Computed values

HSE06 gives Ag replacing Mg in rock salt magnesia (charge +1, spin 1, about Oh symmetry, nucleus: Mg with 6 O at 2.08 to 2.13 Å, 3.01 Å from the atom with the most spin, mean of 12 alike) (remark: the sign means little, as η is near 1) a ²⁵Mg quadrupolar coupling constant C_Q of -1.41 MHz and an electric field gradient asymmetry parameter of 0.94.